First-principles data

Si0.5Ge0.5(100)-(2×1), with one H on each dimer atom, then modified (added HCl: 1.6 per nm²), recoil ejection of GeH2 from the surface, kick along the outward normal to the group GeH2 as a whole, which has 1 Ge-Ge and 1 Ge-Si bonds to the surface and whose Ge lies 1.82 Å below the highest atom, 1.22 nm² cell at 0 K, one trajectory after a recoil of 5.786 eV by r2SCAN molecular dynamics → greatest force pulling the GeH2 back 3.22 eV/Å, rise of the GeH2 at the greatest force 1.1 Å, angle of its flight from the normal (as the GeH2 comes clear) 8 degrees, kinetic energy of its lateral motion (as the GeH2 comes clear) 0.01 eV, kinetic energy of its rotation and vibration (as the GeH2 comes clear) 0.12 eV, kinetic energy of the slab (as the GeH2 comes clear) 0.85 eV